Simulation summary

amorphous InGaZnO4 of low density (4.75 g/cm³), O atom (bonded to 1 In and 2 Zn; 3.89 Å from the defect) at interstitial H (charge -1; as H on metal; nearest metals Ga at 1.6 Å, Zn at 2.4 Å, Ga at 3.3 Å, Zn at 3.4 Å and Zn at 3.5 Å) by HSE06 on r²SCAN geometries (remark: such values missed their lab check; a learned potential made the glass; usually not the lowest form at this charge) => C_Q (e²qQ/h) of ¹⁷O 4.69 MHz